Calculated properties

| crystal | symmetry | method | E_f [eV atom⁻¹] |
|---|---|---|---|
| YFeIn | C2/m | DFT-r2SCAN | -0.2 |